formula, system, theory, remark, result
"slab model of the antipolar orthorhombic Pbca ZrO2 (100) surface (free-standing, 6 cation layers)", "indexed on a 10.1 × 5.3 × 5.1 Å cell, with 1 HF taken up on each face per 27 Å² cell", r2SCAN+rVV10, the same calculation in HSE06 missed its lab check; sensitive to the arrangement of H; the k-mesh can miss a band edge, average bulk-referenced IP of the two surfaces 8.32 eV
a free-standing (001) film of 6 cation layers cut from polar orthorhombic (Pca21) HfO2, "polar axis c, with 1 × (O replaced by 2 Cl) on each face per 26 Å² cell, faces named by its polarization as cut", r2SCAN+rVV10, "not checked against measurements; the film left that phase as it relaxed, and what it became depends on the search; the k-mesh can miss a band edge", surface ionization energy at the positive end of the polarization 7.89 eV; ionization potential (IP) of the negative polar face 8.00 eV; E_vac − E_CBM at the positive polar face 3.87 eV; depth of the conduction band minimum below the vacuum level of the negative polar face 3.97 eV; calculated bandgap energy (counting any surface states) 4.03 eV